When the recoil ejection of Cu from the surface of F-modified Cu(111) (6.1 F nm⁻² added to the bare surface) (single MD trajectory, 5.739 eV outward normal recoil of Cu (9 Cu-Cu, 1 Cu-F surface bonds, depth 1.44 Å below the top atom), cell area 0.66 nm², 0 K) is calculated with r²SCAN molecular dynamics (remark: may be off, as the trajectory didn't conserve energy well), the atomic-sphere-projected spin magnetic moment of the copper at 123.64 fs into the trajectory is 0.18 μ_B, the atomic-sphere-projected spin magnetic moment of the copper at 149.79 fs into the trajectory is 0.16 μ_B and the atomic-sphere-projected spin magnetic moment of the copper at 185.75 fs into the trajectory is 0.22 μ_B.